Computed values

formula & space group & functional & electronic density of states near the Fermi level (within about 0.4 eV) [states/eV per atom] \\
\hline
Zr$_{5}$Sn$_{3}$Si & #193 & vdW-DF3-opt1 & 0.610 \\